Simulation summary

r2SCAN+rVV10 run on PdPt3Se8 [R-3m] finished: optical reflectivity R at 450 nm = 48 %, optical reflectivity R at 550 nm = 48 %, optical reflectivity R at 633 nm = 46 %, optical reflectivity R at 650 nm = 46 %
DFT-HSE06 run on YGeS [No. 139] finished: calculated band gap Eg = 0.00 eV
DFT-r2SCAN run on CaCd2 [No. 74] finished: elastic constant C44 = 12.7 GPa, elastic constant C55 = 23.2 GPa, elastic constant C66 = 14.7 GPa
r2SCAN+rVV10 run on CsCuPuS3 [No. 63] finished: depth of the other spin channel's band edge below the valence band maximum = 0.41 eV, energy separation between the spin-up and spin-down conduction band minima = 1.32 eV
r2SCAN shifted to the HSE06 gap run on dysprosium oxymolybdate [No. 15] finished: n (E ∥ b, λ = 589 nm) = 2.14, refractive index n for 589 nm light polarised at 3° to the c axis = 2.21, RI at 589 nm (almost normal to the bc plane) = 2.26
DFT-r2SCAN run on Sr2Ca6IrAu [No. 225] finished: mean atoms-in-molecules (AIM) basin volume for Sr = 41.6 Å³, mean atoms-in-molecules (AIM) basin volume for Ca = 23.9 Å³, mean atoms-in-molecules (AIM) basin volume for Ir = 83.1 Å³, mean atoms-in-molecules (AIM) basin volume for Au = 71.5 Å³
r2SCAN+rVV10 run on C10H10N2S6 [No. 2] finished: nearest-neighbour C–H distance = 1.09 angstrom, nearest-neighbour C–N distance = 1.37 angstrom, C–C nearest-neighbor distance = 1.38 angstrom, nearest-neighbour C–S distance = 1.64 angstrom
r2SCAN+rVV10 shifted to the HSE06 gap run on K3Dy3US8 [R-3m] finished: RI at 589 nm (polarization ⊥ c) = 2.19, n (E ∥ c, λ = 589 nm) = 2.02
r2SCAN+rVV10 run on C14H12MnN2O6 [No. 14] finished: elastic constant C44 = 9.5 GPa, elastic constant C55 = 21.0 GPa, elastic constant C66 = 18.2 GPa, elastic constant C15 = 50.1 GPa, elastic constant C25 = 9.6 GPa, elastic constant C35 = 7.8 GPa
DFT-r2SCAN run on Ca2LaSnN [No. 123] finished: Ca 3d PDOS at EF (states/eV/Ca atom) = 0.011, La 5d PDOS at EF (states/eV/La atom) = 0.036, La 4f PDOS at EF (states/eV/La atom) = 0.007, Sn 5s PDOS at EF (states/eV/Sn atom) = 0.00, Sn 5p PDOS at EF (states/eV/Sn atom) = 0.052, N 2p PDOS at EF (states/eV/N atom) = 0.002
DFT-r2SCAN run on Ca2Pd4Sn3As [P-4m2] finished: ρλ along the worst axis = 43.4 ×10⁻¹⁶ Ω m²
DFT-r2SCAN run on PdCu14Ge [No. 38] finished: Cu–Cu nearest-neighbor distance = 2.50 angstrom, nearest-neighbour Pd–Ge distance = 2.54 angstrom
DFT-HSE06 run on sodium arsenide [No. 225] finished: calculated Eg^dir = 0.87 eV, bandgap calculated with spin–orbit coupling (SOC) = 0.80 eV
r2SCAN+rVV10 run on Rb3K3Te4Se2 [No. 189] finished: ⟨q_Bader⟩(Rb) = 0.78 e, ⟨q_Bader⟩(K) = 0.81 e, ⟨q_Bader⟩(Te) = -0.79 e, ⟨q_Bader⟩(Se) = -0.80 e
DFT-r2SCAN run on MgTi2Sn [P4/mmm], 119Sn Mössbauer spectrum finished: tin isomer shift referenced to SnO2 or CaSnO3 = 1.58 mm/s, quadrupole splitting (QS) at the Sn site = 0.50 mm/s, EFG tensor eigenvalue Vzz for Sn = -5.64 ×10²¹ V/m², (Vxx − Vyy)/Vzz at the Sn site = 0.64
DFT-HSE06 run on ZrMoO4 [No. 12] finished: calculated band gap Eg = 1.69 eV
DFT-r2SCAN run on LaPtAuGa2 [P4/nmm] (remark: metallic, and in good metals electrons carry most of the heat) finished: electronic thermal conductivity κe at 300 K estimated using the Wiedemann-Franz law = 18 W m⁻¹ K⁻¹, ratio of bulk modulus to shear modulus = 4.03, longitudinal elastic wave velocity (vl) = 3.73 km/s, S-wave velocity VS = 1.61 km/s, mean sound speed = 1.82 km/s, characteristic Debye temperature Θ = 199 K, κL,min = 0.52 W m⁻¹ K⁻¹
DFT-r2SCAN run on NiAg3Au12 [No. 123] finished: DOS at the Fermi level (SOC included) = 0.33 per eV per atom
DFT-r2SCAN run on YMg9Zn2 [No. 141] finished: interband contribution to ε2 at 0.5 eV = 111, interband contribution to ε2 at 0.75 eV = 88, interband contribution to ε2 at 1 eV = 79, interband contribution to ε2 at 1.25 eV = 59, interband contribution to ε2 at 1.5 eV = 37, interband contribution to ε2 at 2 eV = 21
DFT-r2SCAN run on MgHfNiRh [No. 216] finished: nearest-neighbour Hf–Rh distance = 2.71 angstrom, nearest-neighbour Mg–Ni distance = 2.71 angstrom
DFT-r2SCAN run on Pt2PdSb [No. 123], 121Sb Mössbauer spectroscopy finished: chemical isomer shift of antimony with respect to InSb = 0.74 mm/s, signed quadrupole coupling constant (QCC) of Sb = 0.63 mm/s, EFG tensor eigenvalue Vzz for Sb = -1.43 ×10²¹ V/m², (Vxx − Vyy)/Vzz at the Sb site = 0.00
r2SCAN+rVV10 run on ordered NbSe0.5S1.5 [No. 166] finished: Nb 4d electron count per atom (filled states) = 4.0, Se 4p electron count per atom (filled states) = 4.3, band center ε_4p − EF of occupied Se states = -3.31 eV, S 3p electron count per atom (filled states) = 4.4, band center ε_3p − EF of occupied S states = -3.74 eV
DFT-r2SCAN run on Pd2SnS3 [No. 164] finished: elastic constant C11 = 85.4 GPa, elastic constant C12 = 54.9 GPa, elastic constant C13 = 38.1 GPa, elastic constant C33 = 69.3 GPa, elastic constant C44 = 33.2 GPa, elastic constant C14 = 6.3 GPa
DFT-r2SCAN run on SrPt6B4 [No. 164] finished: Pt 5d electron count per atom (filled states) = 8.9, band center ε_5d − EF of occupied Pt states = -3.52 eV, B 2p electron count per atom (filled states) = 2.6, band center ε_2p − EF of occupied B states = -4.81 eV